When MgBeMn2Te4 (Cm, monoclinic) (uniaxial [010] strain of +4.5%) is calculated with SevenNet-l3i5 (machine-learned potential), the V/N is 30.8 Å^3/atom.

We ran HSEsol on C28H12F4N4O2S2 (P-1, triclinic) (P = 1 GPa) (remark: doubtful) and found that its average electron effective mass is 1.80 m_e.

When LiSr2AuO4 (P4/mmm, tetragonal) (+1% isotropic strain within the (001) plane) is calculated with HSE06, the calculated energy gap is 3.00 eV.

We ran AM05 on K2BaPb2Te4 (C2/m, monoclinic) (remark: doubtful: it includes the strain energy of another functional's geometry) and found that its heat of formation is -0.92 eV per atom.

We ran r2SCAN on Co4Ag3 (R-3m) (+1.5% uniaxial strain along [11-20], other dimensions held) and found that its N(E) within ~0.2 eV of EF is 0.626 states/eV per atom, its spin polarization ratio near the Fermi energy is -58.97 %, its maximum site-projected spin moment is 2.005 μB, its energy relative to the unstrained structure is 2.308 meV per atom and its uniaxial tensile stress (negative in compression) is 3.443 GPa.

We ran MACE-MPA-0 (machine-learned potential) on Ti5Ru4Al (P4/mmm, tetragonal) and found that its C44 is 79.05 GPa, its Poisson's ratio (Voigt–Reuss–Hill average) is 0.316, its isotropic aggregate VP is 6.181 km/s, its isotropic aggregate VS is 3.205 km/s and its Debye temperature from elastic constants is 434.4 K.

We ran rVV10 on C10H10Br2N2Pd (C2/m, monoclinic) (remark: doubtful) and found that its average electron effective mass is 1.32 m_e.

We ran PBEsol on Ge-III and found that its calculated lowest direct bandgap is 0.430 eV.